{"compound": "ordered Hf1.5Ti0.5N", "space_group": "Amm2, No. 38", "system": "+0.5% biaxial strain in the (001) plane", "method": "DFT-r2SCAN", "V/N [Å3/atom]": 14.6}
{"compound": "Mg6Te5Se", "space_group": "C2/m", "system": "-1.2% uniaxial strain along [010]", "method": "DFT-HSE06", "V/N [Å3/atom]": 24.9}